Computed values

ωB97M(2)//PBE0-D3(BJ) run on the gas-phase reaction YCp3(C2H4) → YCp3 + C2H4 (remark: not checked against measurements) finished: bond dissociation enthalpy, ΔH_298 = 18.1 kJ/mol
RPBE on rescaled r2SCAN geometries run on ruthenium monosilicide (RuSi) in Pm-3m, interstitial sulfur, most stable position, S coordination: 2 Si + 4 Ru, S source: S2(g) (remark: not checked against measurements; the small cell strains the interstitial, raising its energy) finished: dissolution energy neglecting zero-point vibrations = 5.80 eV, solution energy including r2SCAN zero-point energy = 5.85 eV